Simulation summary

monoclinic HfCu₂Ba₂SeS₄ (C2/m, no. 12)
functional: SOGGA
mixing energy relative to Ba₂Cu₂HfS₅ and Ba₂Cu₂HfSe₅ in the C2/m structure: 12.52 meV per atom

orthorhombic Hf₂GeTiO₈ (Cmmm, no. 65)
functional: HSE06 hybrid DFT
density: 7.556 g/cm^3
average distance from each atom to its closest neighbor: 1.942 Å
unit-cell parameter a: 6.526 Å
cell length b: 6.625 Å
lattice parameter c: 6.155 Å
average distance from the Ge site to its 6 nearest neighbors: 1.920 Å

orthorhombic B₃AlP₃As (Amm2, no. 38), at p = 4.5 GPa
functional: GFN1-xTB (tight binding)
remark: without LO-TO splitting
highest phonon wavenumber at q = 0 (without LO–TO splitting): 725 cm-1

hexagonal ZnAgIn (P6̄m2, no. 187)
functional: WC
density of electronic states g(E) within roughly 0.2 eV on either side of the Fermi level: 0.265 states/eV per atom
average vF: 11.80 10⁵ m/s